Compound, Case, Method, Remark, Result
clean (0001) surface of ruthenium, "dicarbonyl(cyclopentadienyl)(ethyl)ruthenium adsorbed, supercell area 1.01 nm², p_gas = 10 Pa", transition-state theory on rev-vdW-DF2//r2SCAN+rVV10, this method missed its lab check on desorption, "log10 of the equilibrium fractional coverage by the intact molecule, ignoring reactions (250 °C) 0.0"
the gas-phase reaction FeF → Fe + F, -, ωB97M(2)//PBE0-D3(BJ), a ground state's spin is unsure, bond dissociation enthalpy at 298 K 457.6 kJ/mol